{"formula": "the gas-phase dissociative electron attachment e⁻ + InF2 → InF⁻ + F", "xc": "B2GP-PLYP-D3(BJ)//ωB97X-D3(BJ)", "remark": "not checked against measurements", "thermodynamic threshold (T = 0 K) [eV]": 2.28}